crystal; space group; method; crystallographic density D_x [g/cm³]; ⟨d_NN⟩ [Å]; cell length a [Å]; length of lattice vector c [Å]; mean separation ⟨d⟩ between phosphorus and its 4 closest neighbors [Å]; mean separation ⟨d⟩ between arsenic and its 4 closest neighbors [Å]
In6AsP5; P31m; r2SCAN meta-GGA; 4.858; 2.563; 7.259; 6.882; 2.559; 2.631